{"compound": "4H-SiC", "space_group": "P63mc", "system": "interstitial C, 4H polytype, charge -1, spin 1/2, about Cs symmetry, nucleus: C with 1 C at 1.43 Å and 3 Si at 1.78 to 2.03 Å, part of the defect, 1.43 Å from the atom with the most spin", "method": "DD-PBE0 on HSE06 geometries", "carbon-13 contact hyperfine coupling [MHz]": -6.39, "dipolar part of the ¹³C hyperfine interaction, (A∥ − A_iso)/2 [MHz]": 11.3, "integrated spin magnetization in the atom's Voronoi volume [electrons]": 0.090}
{"compound": "cubic diamond (carbon)", "system": "substitutional Al dopant (AlC), charge 0, spin 1/2, about C3v symmetry, nucleus: C with 4 C at 1.50 to 1.56 Å, 1.5 Å from the atom with the most spin, mean of 3 alike", "method": "HSE06 hybrid DFT", "carbon-13 contact hyperfine coupling [MHz]": -11.4, "dipolar part of the ¹³C hyperfine interaction, (A∥ − A_iso)/2 [MHz]": 3.36, "integrated spin magnetization in the atom's Voronoi volume [electrons]": 0.014, "s-projected spin magnetization within the atom's PAW sphere [electrons]": -0.001, "PAW-sphere p spin population of the atom [electrons]": 0.007}